Computed values

Crystal, Symmetry, Case, Method, Remark, Result
4H-silicon carbide, P63mc, "Ag incorporated on the Si sublattice (AgSi), at the h site of Si, total magnetic moment 1 μ_B for q = -2 and 0 μ_B for q = -3, metastable configuration for q = -3", DD-r²SCAN, -, "offset ΔQ of the potential energy curve minima for charge states -2 and -3 0.61 amu^½ Å; max. atomic displacement, -2/-3 0.04 angstrom"
diamond cubic Si, Fd-3m, "Sn on Si's site next to a vacancy of Si, charge -1, spin 1/2, about C2h symmetry, nucleus: Si with 4 Si at 2.36 to 2.39 Å, 3.93 Å from the atom with the most spin, mean of 4 alike", r²SCAN on HSE06 geometries, sensitive to the k-mesh, Voronoi spin population of the atom 0.013 electrons
OH-terminated amorphous SiO2 (4.1 OH nm⁻²), -, "reaction O-H* + Ru(tmm)(CO)3 → O-Ru(CO)3(tmm·H)* (Ru(tmm)(CO)3 = tricarbonyl(trimethylenemethane)ruthenium), surface cell area 1.45 nm², p = 10 Pa", transition-state theory on r²SCAN+rVV10, this method missed its lab check on sticking probabilities; one patch of a glass that a learned potential made; the reference surface relaxed to a lower form; the slab has a lower form, "activation energy of the reaction from the adsorbed state, from the local Arrhenius slope at 250 °C 0.91 eV; log10 of the attempt frequency for reaction from the adsorbed state in s⁻¹ at 250 °C 12.0; lg(k/s⁻¹) for the reaction starting from the adsorbed state, 250 °C 3.2; log10 k_r (reverse reaction, k_r in s⁻¹) at 250 °C 1.5; log10 of the forward rate per site in s⁻¹ at 250 °C, ignoring the reverse reaction -3.1"
bare Ru(0001), -, "C atom (bonded to 2 H, O and C) of intact adsorbed EtOH, coverage 0.99 per nm²", RPBE ΔSCF on r²SCAN+rVV10 geometries, not checked against measurements, "core-level C 1s binding-energy shift (relative to C bonded to 2 H, O and C in gaseous EtOH, after adding the adsorbate-free surface's work function) -1.13 eV"
germanium (Ge), Fd-3m, "non-dissociated screw dislocation, Burgers vector 1/2⟨110⟩, line along ⟨110⟩, core structure: shuffle set, in the middle of a six-membered ring, dipole array with cores 19 Å apart", DFT (r2SCAN), "not checked against measurements; the cell has little or no gap, so it may not be converged", smallest Ge-Ge bond distance in the core region 2.38 angstrom; max. Ge-Ge bond length (dislocation core) 2.68 angstrom
CH2CCHCCH2* dissociation to CH2CCHCCH* + H* at the (111) surface of molybdenum, -, -, rev-vdW-DF2, -, "transition-state C–H bond length for the bond being broken 1.50 angstrom; magnitude of the imaginary frequency at the transition state in the rigid-slab approximation 793 1/cm; net adsorbate charge at the transition state from Bader analysis -2.04 e; ZPE correction to E_a,fwd -0.15 eV"
"Ce-doped Pca21 HfO2, 12.5% of cation sites, with (100)-layered dopants occupying adjacent cation planes in sequence", -, "σ = 0, Hf28Ce4O64 supercell", DFT (LDA), -, unit-cell edge length a 5.223 angstrom; b-axis lattice constant 5.034 angstrom; unit-cell dimension along the c axis 5.047 angstrom
IrF adsorbed on the Ir(211) surface precovered with 5.5 × 10^14 F atoms/cm², -, slab cell with a surface area of 1.09 nm², rev-vdW-DF2, -, shortest adsorbate-surface Ir-Ir bond length 2.56 angstrom; r(Ir–F) within the adsorbate 1.87 angstrom